First-principles data

* vacant O site near the interface of orthorhombic-phase HfO2(100) on amorphous SiO2, 0.3 Å from interface 2 on the o-HfO2 side, site with 2 Hf and 1 Si neighbours: hybrid DFT (HSE06) (remark: one site in one model; this method missed its lab check) effective correlation energy U (charge -1) 0.34 eV
* C vacancy near the SiO2/4H-SiC(1-100) interface, 4H-SiC side of interface 2, depth 5.6 Å, site with 4 Si neighbors: hybrid DFT (HSE06) (remark: one site in one model; this method missed its lab check) effective correlation energy U (charge +1) 0.13 eV, effective correlation energy U (charge 0) 0.96 eV, effective correlation energy U (charge -1) 0.12 eV